DFT results

Ga3 In1 S1 Se3 (P3m1), ε_biax = -1% in the (0001) plane by r2SCAN+D3(BJ) -> mh* (harmonic average over directions) 0.363 m_0, ΔE vs. the undeformed cell 2.030 meV atom⁻¹, mean in-plane stress σ∥ (positive = tensile) -1.210 GPa
Nb2 O6 Pb1 (R3), ε_biax = +1.5% in the (0001) plane by PBE (remark: doubtful) -> mh* (harmonic average over directions) 2.188 m_0